Relaxed structures from a DFT study of these cases:
- Fe on Ga's site with added H near the interface of Al2O3 on GaN(0001)
- Fe on Ga's site near the interface of Al2O3 on GaN(0001)

They can include metastable forms and reference structures, such as a clean host or a free molecule. Learned potentials proposed many of the starting structures, and made any amorphous part.

A periodic cell (Al52FeGa74H5N75O79, charge +4), relaxed in r2SCAN:
286
Lattice="11.4785 0 0 -0.4415 11.47 0 -0.3313 -0.3754 23.6772" pbc="T T T"
N 0.792 10.085 0.041
N 8.733 2.462 0.118
N 2.524 3.999 0.073
N 10.946 4.785 0.115
N 7.858 5.494 0.05
N 6.535 0.173 0.235
N 0.333 1.69 0.185
N 4.751 6.256 0.166
N 1.683 7.054 0.24
N 6.964 8.55 0.157
N 3.905 9.36 0.181
N 10.036 7.831 0.294
N 9.146 10.892 0.282
Ga 5.149 1.481 0.666
Ga 2.154 2.192 0.687
Ga 7.345 3.74 0.671
Ga 4.298 4.47 0.739
Ga 2.542 10.624 0.72
Ga 8.294 0.735 0.844
Ga 10.471 3.012 0.756
Ga 1.216 5.239 0.781
Ga 9.572 6.007 0.791
Ga 6.549 6.751 0.766
Ga 3.477 7.57 0.793
Ga 0.336 8.35 0.804
Ga 5.665 9.827 0.808
Ga 10.957 11.34 0.772
Ga 8.681 9.089 0.875
N 5.184 1.436 2.675
N 2.113 2.194 2.678
N 10.506 2.967 2.722
N 7.397 3.725 2.682
N 4.306 4.484 2.711
N 1.229 5.256 2.738
N 6.531 6.785 2.732
N 3.437 7.55 2.744
N 2.544 10.613 2.706
N 10.947 11.378 2.726
N 8.288 0.69 2.781
N 9.614 6.01 2.752
N 0.352 8.312 2.751
N 8.726 9.091 2.811
N 5.654 9.854 2.756
Ga 3.435 0.926 3.325
Ga 0.356 1.69 3.349
Ga 5.647 3.209 3.327
Ga 4.769 6.263 3.346
Ga 3.883 9.339 3.332
Ga 0.782 10.099 3.331
Ga 6.514 0.181 3.362
Ga 8.734 2.48 3.367
Ga 2.55 3.967 3.351
Ga 10.944 4.739 3.378
Ga 7.846 5.493 3.354
Ga 1.675 7.033 3.372
Ga 10.058 7.792 3.372
Ga 6.962 8.563 3.396
Ga 9.182 10.881 3.388
N 6.525 0.179 5.32
N 3.423 0.902 5.325
N 0.359 1.677 5.334
N 8.75 2.465 5.329
N 5.646 3.217 5.296
N 2.542 3.975 5.323
N 10.944 4.737 5.341
N 7.85 5.514 5.31
N 4.761 6.281 5.306
N 1.662 7.039 5.341
N 10.059 7.8 5.343
N 6.964 8.586 5.345
N 3.881 9.328 5.304
N 0.76 10.084 5.284
N 9.193 10.877 5.357
Ga 2.524 10.561 5.812
Ga 5.194 1.443 5.93
Ga 7.416 3.736 5.942
Ga 4.32 4.497 5.919
Ga 6.531 6.793 5.944
Ga 3.436 7.548 5.938
Ga 0.337 8.318 5.926
Ga 5.639 9.871 5.944
Ga 8.296 0.682 5.958
Ga 2.115 2.197 5.96
Ga 10.514 2.953 5.979
Ga 1.219 5.256 5.973
Ga 9.61 6.013 5.958
Ga 8.737 9.086 5.966
Ga -0.518 11.367 5.95
H 2.542 -0.021 7.851
N 8.319 0.665 7.916
N 5.231 1.482 7.889
N 2.119 2.207 7.946
N 10.552 2.921 7.947
N 7.456 3.752 7.895
N 4.318 4.522 7.868
N 9.622 6.021 7.913
N 6.539 6.821 7.889
N 3.414 7.594 7.89
N 8.746 9.087 7.919
N 5.6 9.908 7.896
N 2.296 10.439 7.869
N 1.202 5.295 7.951
N 0.324 8.392 7.959
N -0.442 11.277 7.989
Ga 5.696 3.301 8.51
Ga 4.773 6.313 8.495
Ga 6.951 8.619 8.522
Ga 6.54 0.205 8.575
Ga 8.758 2.449 8.558
Ga 2.568 4.049 8.551
Ga 10.902 4.74 8.599
Ga 7.847 5.542 8.568
Ga 1.701 7.057 8.603
Ga 9.996 7.774 8.616
Ga 3.876 9.352 8.551
Fe 0.676 9.988 8.649
Ga 9.173 10.853 8.596
Ga 0.377 1.67 8.673
Ga 3.593 1.334 8.769
N 5.634 3.264 10.428
N 4.771 6.337 10.408
N 6.971 8.682 10.444
N 0.796 10.021 10.418
N 6.494 0.259 10.509
N 8.746 2.455 10.486
N 2.602 3.987 10.5
N 7.808 5.547 10.52
N 10.048 7.756 10.545
N 3.838 9.392 10.461
N 9.214 10.883 10.525
N 3.423 0.968 10.587
N 0.356 1.637 10.637
N 10.874 4.75 10.559
N 1.691 7.041 10.558
Ga 1.219 5.219 11.031
Ga 7.401 3.735 11.066
Ga 4.385 4.573 11.088
Ga 6.501 6.878 11.091
Ga 3.487 7.596 11.109
Ga 8.747 9.113 11.127
Ga 5.635 9.938 11.092
Ga 8.283 0.682 11.2
Ga 5.214 1.542 11.237
Ga 10.469 2.944 11.176
Ga 2.573 10.636 11.194
Ga -0.115 -0.157 11.313
Ga 2.117 2.249 11.26
Ga 9.52 6.014 11.311
Ga 0.301 8.176 11.286
H 8.322 0.571 12.728
O 1.11 5.034 12.845
O 6.574 7.42 12.833
O 7.315 3.357 12.868
O 4.794 4.797 12.91
O 3.876 7.53 12.89
O 9.073 8.951 12.928
O 5.287 10.04 12.878
O 4.788 1.947 12.966
O -0.209 10.655 13.014
O 2.525 10.826 13.036
O 1.834 2.465 13.059
O 10.397 3.012 13.085
O 9.027 6.13 13.14
O 0.226 7.832 13.151
Al 8.125 7.672 13.693
Al 5.608 3.325 13.772
Al 0.505 3.608 13.83
Al 5.282 8.429 13.831
Al 8.72 2.917 13.908
Al 4.047 6.086 13.921
Al 0.859 6.377 13.97
Al 4.116 10.958 13.976
Al 10.556 9.168 14.107
Al 1.129 11.115 14.305
Al 2.856 2.388 14.537
O 8.665 1.334 14.736
O -0.269 5.215 14.834
O 2.453 6.192 14.758
Al 9.352 5.745 14.933
O 6.959 8.653 14.854
O 5.566 0.49 15.019
O 4.128 3.602 14.981
O 4.227 9.46 14.975
O 3.094 0.686 15.139
O 5.086 6.894 15.06
O 9.658 7.636 15.095
O 0.423 0.765 15.159
O 6.676 2.991 15.221
O 8.983 4.033 15.191
O 0.691 9.591 15.204
O 9.443 10.259 15.196
Al 10.147 0.513 15.385
O 1.382 3.123 15.365
Al 7.05 1.188 15.605
O 7.536 5.972 15.635
Al 7.962 9.665 15.946
Al 6.504 7.343 16.137
Al 7.463 4.247 16.288
Al 4.546 0.846 16.514
Al 2.446 6.517 16.502
Al 0.63 2.001 16.647
O 7.287 11.126 16.574
Al 4.332 3.974 16.715
Al -0.134 5.115 16.65
Al 4.078 9.185 16.669
O 10.336 1.496 16.83
O 0.743 6.598 16.816
O 2.612 8.232 16.843
Al 0.964 9.04 16.875
O 9.741 5.841 16.955
Al 9.609 7.623 17.04
O 7.965 8.29 17.078
O 6.166 1.466 17.218
O 3.805 2.364 17.238
O 5.91 4.549 17.342
O 3.203 5.212 17.413
O 5.33 8.075 17.355
O 10.745 8.925 17.428
O 0.05 3.607 17.517
O 3.989 10.774 17.474
O 8.498 3.841 17.772
Al 9.536 2.47 18.038
Al 7.149 0.383 18.096
O 1.536 1.406 18.114
O 1.543 9.842 18.457
Al 9.052 5.373 18.702
O 8.492 1.204 18.781
Al 3.252 2.304 18.918
O 9.684 7.22 19.001
Al 5.066 7.686 19.065
Al 10.275 9.341 19.106
Al 1.538 -0.029 19.192
Al 5.878 4.644 19.164
O 5.91 10.806 19.263
O -0.628 11.049 19.296
Al 0.306 3.488 19.388
O 2.135 3.675 19.379
Al 2.914 5.328 19.371
O 4.636 6.016 19.424
O 1.648 6.647 19.435
O 3.744 8.822 19.45
O 8.687 10.139 19.39
Al 4.099 10.663 19.371
O 10.565 2.216 19.492
O 10.687 4.966 19.481
O 3.389 0.607 19.609
O 4.8 3.269 19.64
Al 1.934 8.451 19.643
Al 9.869 0.522 19.692
O 7.514 5.211 19.7
Al -0.212 6.682 19.828
O 6.495 8.097 19.942
Al 7.111 9.691 19.869
O 0.097 8.519 20.082
O 1.577 -0.284 21.139
O 0.524 3.618 21.321
O 3.027 5.151 21.306
O 3.981 10.631 21.338
O 9.326 0.646 21.428
O 6.705 2.064 21.376
Al 5.215 2.941 21.491
O 5.794 4.755 21.544
O 2.027 8.639 21.474
O 3.415 2.29 21.573
O 8.941 3.857 21.583
Al 7.587 5.129 21.615
O 10.782 6.33 21.573
O 7.229 9.758 21.647
Al 3.163 0.461 21.653
O 8.01 6.911 21.736
Al 0.467 9.588 21.747
Al 2.229 3.642 21.834
O 4.83 7.638 21.757
O 10.023 9.266 21.765
Al 8.337 2.135 21.89
Al 10.593 4.525 21.884
Al 6.626 8.066 21.871
Al 4.474 5.894 21.961
Al 3.66 9.001 21.981
Al 9.616 7.531 22.134
Al 8.755 10.481 22.126
H -0.018 1.302 22.839
H 6.234 -0.224 22.888
H 1.349 6.704 22.895
N 3.089 0.509 23.657
N 5.261 2.858 23.671

A periodic cell (Al52FeGa74H5N75O79, charge +4), relaxed in r2SCAN:
286
Lattice="11.4785 0 0 -0.4415 11.47 0 -0.3313 -0.3754 23.6772" pbc="T T T"
N 8.724 2.474 0.101
N 2.523 4.012 0.059
N 10.944 4.798 0.101
N 7.855 5.504 0.051
N 0.79 10.096 0.061
N 6.521 0.175 0.223
N 0.327 1.691 0.207
N 4.745 6.266 0.175
N 1.686 7.061 0.243
N 6.953 8.554 0.155
N 3.904 9.363 0.18
N 10.037 7.835 0.289
N 9.147 10.9 0.303
Ga 5.146 1.49 0.661
Ga 2.164 2.206 0.66
Ga 10.457 3.033 0.729
Ga 7.339 3.751 0.665
Ga 4.296 4.477 0.738
Ga 2.553 10.634 0.71
Ga 8.273 0.752 0.814
Ga 1.215 5.245 0.774
Ga 9.57 6.012 0.787
Ga 6.545 6.754 0.768
Ga 3.476 7.58 0.808
Ga 0.336 8.347 0.799
Ga 5.659 9.831 0.814
Ga 10.958 11.341 0.794
Ga 8.671 9.077 0.856
N 2.13 2.218 2.648
N 8.252 0.719 2.75
N 5.173 1.45 2.669
N 10.48 3.003 2.692
N 7.389 3.739 2.678
N 4.303 4.497 2.711
N 1.224 5.265 2.736
N 6.523 6.789 2.736
N 0.351 8.309 2.75
N 2.563 10.63 2.693
N 9.608 6.025 2.753
N 3.433 7.568 2.762
N 8.707 9.07 2.789
N 5.646 9.861 2.766
N 10.941 11.385 2.812
Ga 3.43 0.944 3.329
Ga 0.366 1.787 3.258
Ga 5.64 3.221 3.327
Ga 0.844 10.067 3.297
Ga 9.082 10.869 3.292
Ga 6.489 0.195 3.362
Ga 8.719 2.498 3.356
Ga 2.553 3.987 3.351
Ga 10.936 4.764 3.378
Ga 7.84 5.502 3.356
Ga 4.763 6.273 3.353
Ga 1.675 7.034 3.386
Ga 10.055 7.802 3.374
Ga 6.944 8.561 3.399
Ga 3.877 9.357 3.367
Ga 11.347 -0.059 5.29
N 6.512 0.186 5.319
N 3.409 0.934 5.315
N 0.353 1.748 5.26
N 8.742 2.472 5.32
N 5.641 3.224 5.296
N 2.535 3.99 5.319
N 10.941 4.752 5.342
N 7.851 5.521 5.315
N 4.756 6.293 5.312
N 10.067 7.82 5.348
N 6.96 8.59 5.348
N 3.85 9.366 5.343
N 0.788 10.103 5.294
N 9.122 10.871 5.285
N 1.653 7.058 5.358
Ga 5.183 1.451 5.945
Ga 4.314 4.502 5.925
Ga 2.526 10.636 5.949
Ga 8.275 0.698 5.957
Ga 2.104 2.215 5.971
Ga 10.496 2.974 5.981
Ga 7.406 3.741 5.951
Ga 1.218 5.265 5.989
Ga 9.61 6.026 5.965
Ga 6.528 6.794 5.951
Ga 3.433 7.563 5.955
Ga 0.337 8.342 5.957
Ga 8.734 9.086 5.966
Ga 5.632 9.875 5.956
H -0.184 11.272 7.243
N 8.325 0.655 7.912
N 5.165 1.426 7.895
N 2.094 2.198 7.934
N 10.541 2.925 7.946
N 7.431 3.73 7.902
N 4.321 4.505 7.867
N 9.634 6.034 7.918
N 6.554 6.811 7.894
N 3.437 7.563 7.902
N 8.775 9.094 7.917
N 5.622 9.883 7.905
N 1.216 5.276 7.962
N 0.398 8.429 7.999
N 2.425 10.57 7.986
N -0.393 11.278 8.242
Ga 5.645 3.229 8.511
Ga 4.792 6.283 8.504
Ga 6.973 8.605 8.529
Ga 6.522 0.196 8.565
Ga 3.423 0.961 8.614
Ga 8.75 2.445 8.561
Ga 2.59 3.989 8.557
Ga 10.911 4.744 8.604
Ga 7.852 5.523 8.572
Ga 1.726 7.029 8.619
Ga 10.032 7.787 8.627
Ga 3.892 9.322 8.568
Ga 9.158 10.847 8.629
Ga 0.389 1.732 8.724
Fe 0.865 10 8.709
N 5.643 3.25 10.424
N 4.794 6.318 10.416
N 7.002 8.667 10.45
N 6.502 0.246 10.5
N 3.412 0.927 10.54
N 8.755 2.444 10.491
N 2.616 3.97 10.505
N 7.826 5.533 10.522
N 3.871 9.366 10.485
N 0.837 10.001 10.474
N 10.885 4.743 10.563
N 1.714 7.02 10.574
N 10.073 7.754 10.552
N 9.227 10.881 10.552
N 0.363 1.65 10.671
Ga 1.237 5.196 11.034
Ga 7.401 3.72 11.06
Ga 4.396 4.554 11.087
Ga 6.521 6.864 11.097
Ga 3.512 7.577 11.12
Ga 8.771 9.104 11.142
Ga 5.659 9.924 11.092
Ga 8.277 0.68 11.202
Ga 5.178 1.523 11.177
Ga 10.472 2.944 11.194
Ga 2.619 10.626 11.231
Ga -0.094 -0.152 11.334
Ga 2.155 2.221 11.251
Ga 9.536 6.005 11.314
Ga 0.33 8.158 11.303
H 8.312 0.557 12.735
O 1.114 5.021 12.848
O 6.597 7.406 12.841
O 4.801 1.914 12.937
O 7.326 3.347 12.864
O 4.806 4.776 12.912
O 3.903 7.519 12.9
O 9.093 8.945 12.941
O 5.324 10.03 12.882
O -0.192 10.659 13.034
O 1.85 2.449 13.056
O 10.402 3.008 13.1
O 9.049 6.124 13.145
O 2.553 10.807 13.07
O 0.244 7.824 13.164
Al 8.146 7.663 13.703
Al 5.616 3.291 13.756
Al 0.519 3.593 13.826
Al 5.306 8.418 13.835
Al 8.722 2.917 13.916
Al 4.075 6.07 13.921
Al 0.876 6.365 13.974
Al 4.154 10.947 13.971
Al 10.574 9.165 14.121
Al 1.152 11.105 14.333
Al 2.86 2.376 14.537
O 8.676 1.323 14.732
O -0.252 5.215 14.845
O 2.476 6.174 14.752
Al 9.373 5.738 14.94
O 6.975 8.645 14.859
O 5.572 0.497 15.02
O 4.143 3.572 14.981
O 4.263 9.457 14.979
O 5.102 6.88 15.072
O 9.664 7.632 15.104
O 3.096 0.687 15.165
O 0.44 0.756 15.182
O 6.694 2.984 15.212
O 8.991 4.032 15.198
O 0.701 9.573 15.214
O 9.455 10.26 15.208
Al 10.162 0.516 15.391
O 1.393 3.119 15.362
Al 7.059 1.185 15.606
O 7.555 5.973 15.65
Al 7.972 9.664 15.949
Al 6.516 7.341 16.146
Al 7.467 4.246 16.285
Al 4.545 0.849 16.515
Al 2.479 6.524 16.489
O 7.288 11.123 16.576
Al 0.643 2.015 16.654
Al 4.333 3.966 16.712
Al -0.102 5.141 16.656
Al 4.101 9.192 16.672
O 10.34 1.53 16.82
O 0.764 6.648 16.783
O 2.646 8.232 16.843
Al 0.969 8.984 16.874
O 9.766 5.841 16.967
Al 9.608 7.621 17.047
O 7.97 8.294 17.088
O 6.172 1.47 17.217
O 3.809 2.363 17.252
O 5.911 4.544 17.335
O 3.2 5.205 17.408
O 5.346 8.08 17.364
O 10.746 8.918 17.432
O 0.097 3.637 17.523
O 4.003 10.777 17.48
O 8.498 3.847 17.776
Al 9.52 2.467 18.041
Al 7.146 0.379 18.096
O 1.538 1.416 18.127
O 1.542 9.828 18.454
Al 9.056 5.373 18.708
O 8.493 1.195 18.781
Al 3.26 2.308 18.932
O 9.683 7.216 19.01
Al 5.071 7.69 19.07
Al 10.284 9.349 19.102
Al 1.545 -0.034 19.183
Al 5.879 4.647 19.156
O 5.916 10.806 19.271
O -0.622 11.056 19.287
Al 0.313 3.488 19.387
O 2.145 3.679 19.399
Al 2.917 5.335 19.37
O 4.639 6.019 19.413
O 1.643 6.65 19.427
O 8.697 10.14 19.4
Al 4.106 10.661 19.376
O 10.561 2.222 19.484
O 10.685 4.963 19.501
O 3.746 8.822 19.459
O 3.392 0.603 19.61
O 4.806 3.275 19.643
Al 1.933 8.454 19.649
Al 9.875 0.524 19.694
O 7.511 5.218 19.7
Al -0.214 6.687 19.835
Al 7.12 9.696 19.878
O 6.498 8.104 19.951
O 0.093 8.524 20.09
O 1.577 -0.285 21.138
O 0.521 3.612 21.32
O 3.027 5.167 21.305
O 3.984 10.631 21.341
O 9.333 0.652 21.431
O 6.704 2.067 21.364
Al 5.217 2.948 21.494
O 2.023 8.64 21.482
Al 3.165 0.464 21.645
O 3.416 2.294 21.563
O 8.937 3.865 21.577
O 5.791 4.764 21.551
Al 7.583 5.137 21.616
O 10.789 6.341 21.577
O 8.012 6.918 21.737
O 7.239 9.763 21.657
Al 2.231 3.651 21.816
O 4.829 7.64 21.756
O 10.03 9.277 21.781
Al 0.466 9.595 21.753
Al 8.334 2.144 21.877
Al 10.593 4.533 21.866
Al 6.624 8.071 21.874
Al 4.472 5.899 21.974
Al 3.66 9 21.981
Al 9.618 7.537 22.131
Al 8.763 10.491 22.139
H 6.207 -0.232 22.876
H -0.032 1.276 22.862
H 1.361 6.712 22.898
N 3.089 0.516 23.643
N 5.256 2.867 23.666

A periodic cell (Al52FeGa74H5N75O79, charge +4), relaxed in r2SCAN:
286
Lattice="11.4785 0 0 -0.4415 11.47 0 -0.3313 -0.3754 23.6772" pbc="T T T"
N 0.797 10.089 0.043
N 8.733 2.466 0.119
N 2.527 4.006 0.06
N 10.947 4.792 0.113
N 7.861 5.5 0.055
N 6.537 0.176 0.237
N 0.333 1.694 0.186
N 4.753 6.264 0.175
N 1.687 7.061 0.244
N 6.967 8.556 0.162
N 3.909 9.362 0.177
N 10.039 7.837 0.299
N 9.151 10.899 0.286
Ga 5.152 1.487 0.663
Ga 2.159 2.2 0.673
Ga 7.346 3.747 0.672
Ga 4.299 4.475 0.737
Ga 2.549 10.63 0.715
Ga 8.295 0.74 0.845
Ga 10.47 3.02 0.752
Ga 1.22 5.245 0.777
Ga 9.575 6.013 0.795
Ga 6.553 6.757 0.771
Ga 3.479 7.579 0.803
Ga 0.339 8.355 0.81
Ga 5.665 9.831 0.814
Ga 10.964 11.343 0.776
Ga 8.684 9.095 0.88
N 5.186 1.444 2.67
N 2.117 2.206 2.661
N 10.499 2.981 2.716
N 7.397 3.734 2.683
N 4.306 4.492 2.708
N 1.228 5.264 2.735
N 6.534 6.792 2.739
N 2.557 10.623 2.693
N 10.958 11.381 2.737
N 8.288 0.697 2.785
N 9.616 6.023 2.759
N 3.439 7.563 2.755
N 0.356 8.321 2.757
N 8.729 9.1 2.818
N 5.653 9.857 2.764
Ga 3.435 0.936 3.322
Ga 0.359 1.713 3.321
Ga 5.645 3.216 3.326
Ga 2.551 3.975 3.347
Ga 4.77 6.27 3.348
Ga 0.812 10.103 3.334
Ga 6.51 0.186 3.362
Ga 8.729 2.489 3.366
Ga 10.945 4.751 3.379
Ga 7.849 5.499 3.36
Ga 1.676 7.038 3.379
Ga 10.064 7.805 3.381
Ga 6.963 8.57 3.401
Ga 3.878 9.354 3.357
Ga 9.184 10.891 3.382
N 6.519 0.182 5.32
N 3.416 0.932 5.303
N 0.353 1.717 5.299
N 8.736 2.471 5.331
N 5.642 3.225 5.293
N 2.537 3.989 5.314
N 10.939 4.751 5.343
N 7.854 5.52 5.318
N 4.762 6.289 5.306
N 1.661 7.045 5.349
N 3.87 9.352 5.329
N 0.809 10.094 5.286
N 10.068 7.822 5.359
N 6.971 8.593 5.355
N 9.207 10.896 5.369
Ga -0.029 -0.071 5.834
Ga 8.284 0.69 5.949
Ga 5.181 1.451 5.931
Ga 4.311 4.501 5.918
Ga 6.53 6.793 5.942
Ga 3.436 7.558 5.943
Ga 0.354 8.339 5.941
Ga 2.544 10.622 5.92
Ga 2.104 2.215 5.959
Ga 10.497 2.968 5.971
Ga 7.402 3.743 5.953
Ga 1.218 5.261 5.981
Ga 9.613 6.029 5.966
Ga 8.741 9.105 5.963
Ga 5.635 9.873 5.952
N 8.225 0.694 7.918
N 5.121 1.448 7.882
N 2.058 2.189 7.925
N 10.501 2.924 7.939
N 7.406 3.743 7.906
N 4.297 4.501 7.861
N 9.623 6.048 7.923
N 6.534 6.8 7.888
N 3.427 7.555 7.893
N 8.751 9.11 7.937
N 5.614 9.884 7.907
N 2.47 10.565 7.943
H 10.427 10.605 7.881
N -0.261 11.262 7.9
N 1.199 5.273 7.956
N 0.4 8.429 7.975
Ga 5.62 3.239 8.512
Ga 2.561 3.98 8.545
Ga 4.768 6.272 8.499
Ga 6.925 8.572 8.531
Ga 6.42 0.218 8.576
Ga 3.39 0.964 8.596
Ga 8.715 2.467 8.571
Ga 10.897 4.743 8.596
Ga 7.843 5.529 8.574
Ga 1.709 7.035 8.604
Ga 10.042 7.801 8.629
Ga 3.886 9.307 8.56
Fe 0.909 10.028 8.646
Ga 0.331 1.688 8.652
Ga 8.758 10.822 8.778
N 5.62 3.248 10.428
N 4.774 6.314 10.411
N 0.802 10.022 10.416
N 6.46 0.254 10.513
N 3.385 0.922 10.523
N 8.726 2.442 10.499
N 2.592 3.966 10.492
N 7.811 5.537 10.525
N 6.978 8.669 10.451
N 3.851 9.36 10.476
N 0.323 1.617 10.608
N 10.868 4.735 10.557
N 1.696 7.023 10.564
N 10.059 7.756 10.553
N 9.167 10.881 10.594
Ga 1.219 5.197 11.026
Ga 7.376 3.726 11.063
Ga 4.369 4.551 11.086
Ga 6.496 6.857 11.104
Ga 3.494 7.575 11.118
Ga 5.625 9.922 11.102
Ga 5.124 1.534 11.192
Ga 2.111 2.21 11.203
Ga 10.456 2.93 11.177
Ga 8.743 9.074 11.17
Ga 2.587 10.617 11.206
Ga -0.105 -0.172 11.301
Ga 8.211 0.712 11.263
Ga 9.526 5.998 11.316
Ga 0.318 8.166 11.292
H 8.252 0.558 12.78
O 1.111 5.011 12.84
O 6.583 7.403 12.843
O 7.308 3.331 12.863
O 4.806 4.789 12.903
O 3.892 7.519 12.898
O 5.301 10.031 12.89
O 4.719 1.96 12.95
O 1.822 2.423 13.01
O 9.07 8.929 12.956
O -0.211 10.637 13.005
O 2.531 10.788 13.047
O 10.395 2.997 13.084
O 9.042 6.114 13.146
O 0.231 7.811 13.15
Al 8.128 7.642 13.719
Al 5.607 3.307 13.762
Al 0.524 3.572 13.811
Al 5.292 8.421 13.839
Al 8.717 2.912 13.914
Al 4.066 6.071 13.92
Al 0.871 6.356 13.964
Al 4.117 10.944 13.987
Al 10.561 9.15 14.121
Al 1.135 11.085 14.309
Al 2.9 2.353 14.453
O 8.678 1.326 14.741
O 2.468 6.172 14.747
O -0.249 5.207 14.845
Al 9.378 5.733 14.942
O 6.962 8.641 14.861
O 5.575 0.498 15.004
O 4.14 3.585 14.97
O 4.247 9.453 14.986
O 3.115 0.664 15.124
O 5.09 6.878 15.074
O 9.659 7.626 15.104
O 0.442 0.739 15.167
O 6.688 2.984 15.21
O 8.984 4.031 15.19
O 0.689 9.554 15.2
O 9.45 10.257 15.203
O 1.425 3.089 15.32
Al 10.166 0.513 15.391
Al 7.06 1.182 15.601
O 7.55 5.975 15.638
Al 7.968 9.658 15.946
Al 6.507 7.338 16.148
Al 7.462 4.245 16.279
Al 4.552 0.849 16.506
Al 2.479 6.526 16.483
Al 0.668 2.017 16.632
O 7.284 11.116 16.571
Al 4.323 3.965 16.702
Al -0.096 5.153 16.656
Al 4.097 9.193 16.68
O 10.36 1.542 16.807
O 0.758 6.674 16.77
O 2.647 8.229 16.844
Al 0.958 8.957 16.864
O 9.764 5.836 16.958
Al 9.599 7.617 17.054
O 7.962 8.288 17.086
O 6.176 1.466 17.211
O 3.814 2.359 17.243
O 5.906 4.545 17.328
O 3.191 5.204 17.404
O 5.342 8.077 17.365
O 10.734 8.919 17.429
O 0.14 3.647 17.503
O 4.005 10.781 17.479
O 8.5 3.843 17.767
Al 9.52 2.46 18.027
Al 7.147 0.373 18.09
O 1.549 1.409 18.113
O 1.536 9.818 18.445
Al 9.058 5.365 18.704
O 8.5 1.188 18.767
Al 3.265 2.301 18.924
O 9.678 7.205 19.003
Al 5.072 7.686 19.072
Al 10.289 9.355 19.101
Al 1.551 -0.039 19.172
Al 5.88 4.641 19.151
O 5.92 10.802 19.268
O -0.619 11.061 19.284
Al 0.32 3.489 19.373
O 2.153 3.672 19.401
Al 2.916 5.332 19.369
O 4.639 6.013 19.41
O 1.641 6.644 19.422
O 8.7 10.139 19.401
Al 4.11 10.661 19.377
O 10.565 2.227 19.467
O 10.693 4.962 19.479
O 3.747 8.822 19.455
O 3.395 0.6 19.608
O 4.813 3.265 19.641
Al 1.933 8.449 19.641
Al 9.879 0.529 19.691
O 7.513 5.207 19.697
Al -0.219 6.682 19.834
O 6.501 8.097 19.949
Al 7.123 9.689 19.873
O 0.092 8.518 20.085
O 1.583 -0.292 21.131
O 0.523 3.613 21.316
O 3.03 5.164 21.305
O 3.987 10.629 21.34
O 9.336 0.653 21.426
O 6.709 2.062 21.375
Al 5.221 2.943 21.493
O 2.029 8.632 21.473
Al 3.166 0.46 21.647
O 3.42 2.29 21.566
O 8.941 3.859 21.583
O 5.795 4.76 21.551
Al 7.587 5.133 21.614
O 10.781 6.331 21.575
O 8.013 6.914 21.739
Al 0.471 9.588 21.75
O 7.237 9.762 21.651
Al 2.233 3.645 21.814
O 4.835 7.638 21.757
O 10.029 9.271 21.775
Al 8.338 2.138 21.892
Al 10.595 4.524 21.88
Al 6.629 8.07 21.877
Al 4.476 5.896 21.971
Al 3.662 8.999 21.978
Al 9.618 7.535 22.139
Al 8.763 10.487 22.129
H -0.023 1.302 22.84
H 6.237 -0.225 22.891
H 1.358 6.715 22.899
N 3.093 0.514 23.648
N 5.263 2.864 23.667
